Simulation summary

- AgTaO3 (silver tantalate) in R-3: HSE formation energy from the elements -2.09 eV/atom
- barium magnesium oxide Ba35MgO36 in P3m1: r²SCAN0 formation energy from the elements -2.71 eV/atom
- BeInAl2AsTeSe3 in P1: r²SCAN formation energy from the elements -0.74 eV/atom
- Ca6HgZn14Sb14 in P-3, no spin: HSEsol formation energy from the elements -0.46 eV/atom
- W2SiS6 in P2: r²SCAN+rVV10 formation energy from the elements -0.83 eV/atom
- Al2TiO5 in P-1: r²SCAN formation energy from the elements -3.30 eV/atom; vs experiment: Al2TiO5 (Cmcm): formation enthalpy -2607 kJ/mol (298 K)
- erbium copper antimonide Er3Cu3Sb4 in I-43d: r²SCAN formation energy from the elements -0.81 eV/atom
- GeSeS in P21/c: r²SCAN+rVV10 formation energy from the elements -0.33 eV/atom
- Zn5P2Se2 in P-4m2: r²SCAN+rVV10 formation energy from the elements -0.47 eV/atom
- CsIr10Zn4Al4As2 in P4/mmm: r²SCAN formation energy from the elements -0.58 eV/atom
- Sr3PI3 in I4132: HSE formation energy from the elements -1.74 eV/atom
- potassium zirconium nitride KZr4N5 in R-3m: GGA-PBEsol formation energy from the elements -1.63 eV/atom